First-principles data

When tetragonal ScTiAl$_2$ (P4/mmm, tetragonal) is calculated with r²SCAN, the formation energy per atom is -0.44 eV per atom.
When tetragonal NiPt$_5$Ag$_2$ (I4/mmm, tetragonal) is calculated with r²SCAN, the density of electronic states at ε$_F$ is 0.81 per eV per atom.
When rhombohedral BaRhZn$_2$ (R-3m, rhombohedral) is calculated with r²SCAN, the plasma energy ħω_p is 4.19 eV, the root-mean-square Fermi velocity is 5.77 ×10⁵ m/s, the resistivity–mean free path product (ρλ) is 17.3 ×10⁻¹⁶ Ω m², the ω$_p$,min is 2.11 eV, the max. plasma freq. is 4.91 eV and the ρλ along the most favorable axis is 13.0 ×10⁻¹⁶ Ω m².
When CuMgGe2O6 (C2/c) is calculated with r²SCAN+U, the maximum sphere-projected spin moment is 0.76 Bohr magnetons.